Simulation summary

formula & method & remark & migration energy of the W–vacancy pair on Rh sites along [1$\bar{1}$0] [eV] & migration energy of the W–vacancy pair on Rh sites along [11$\bar{1}$] [eV] & energy barrier for W interstitial or interstitialcy migration along [1$\bar{1}$0] [eV] & energy barrier for W interstitial or interstitialcy migration along [11$\bar{1}$] [eV] \\
\hline
W diffusion in fcc Rh along the Σ3 (112) symmetric tilt grain boundary with tilt axis [1$\bar{1}$0] & DFT-PBEsol & the same calculation in r2SCAN missed its lab check & 1.41 & 1.50 & 0.76 & 0.76 \\